Formula; Space group; Case; Functional; Density [g/cc]; Average nearest-neighbor distance [Å]; Distance from platinum to the closest atom in its first coordination shell [Å]; Maximum first-shell bond length around platinum [Å]; Average lateral strain [%]; expt.
vacancy-ordered double perovskite cesium hexachloroplatinate; Fm-3m, cubic; ε_[110] = +1.6%, uniaxial; GGA-PBEsol; 4.188; 2.608; 2.323; 2.323; -0.401; unstrained Cs2PtCl6 (Fm-3m): density 4.197 g/cm³